Crystal & Symmetry & Theory & Result \\
\hline
PdAuSe$_{2}$ & R$\bar{3}$m, rhombohedral & DFT-r2SCAN & resistivity–mean free path product along the worst axis 22.7 ×10⁻¹⁶ Ω m² \\
HfTi$_{5}$ & P$\bar{6}$2m, hexagonal & DFT-r2SCAN & shear modulus of elasticity 50.4 GPa; E-modulus 132 GPa; negative ratio of transverse to axial strain 0.31; theoretical density 6.37 g/cm3; bulk modulus of elasticity 115 GPa; universal anisotropy index A^U 0.05 \\
Ti$_{2}$MnFeIr$_{2}$Al$_{2}$ & P$\bar{4}$m2, tetragonal & DFT-r2SCAN & compression modulus 163 GPa \\
MnCr(PO$_{4}$)$_{2}$ & P1, triclinic & r²SCAN+U & net magnetic moment μ 0.00 μB per atom \\
LaFeRhSi$_{2}$ & I$\bar{4}$m2, tetragonal & DFT-HSE06 & calculated E$_{g}$ 0.00 eV \\
TaIrSi & Pnma & DFT-r2SCAN & bare intraband plasma frequency ħω_p 1.95 eV; lowest bare plasma energy over all polarisations 1.69 eV; fraction of incident sunlight absorbed by an opaque specimen 47 %; VLT (10 nm film) 18 %; average interband ε₂ between 800 and 2500 nm 24 \\
BaAu$_{4}$Zn$_{2}$ & I4/mmm, tetragonal & DFT-r2SCAN & zz component of the Ba electric-field-gradient tensor in its principal axis system -3.57 ×10²¹ V/m²; barium electric field gradient (EFG) asymmetry parameter 0.00; Ba quadrupolar coupling constant C$_{Q}$ (absolute value) 20.4 MHz; highest zero-field quadrupole resonance frequency of the Ba nuclei 10.2 MHz; zz component of the Zn electric-field-gradient tensor in its principal axis system -0.36 ×10²¹ V/m²; zinc electric field gradient (EFG) asymmetry parameter 0.00 \\
V$_{4}$S$_{9}$Br$_{4}$ & P4/nmm, tetragonal & DFT-HSE06 & calculated E$_{g}$ 1.65 eV \\